First-principles data

When fcc Ir is calculated with r²SCAN+rVV10, the electronic DOS in a window of about ±0.4 eV centered on the Fermi energy is 0.888 states/eV per atom.
We ran DD-PBE0 on ZnSiO3 (space group Ibam) and found that its computed largest spacing between adjacent energy levels near the Fermi level is 7.596 eV and its computed E_gap (HOMO-LUMO) is 7.596 eV.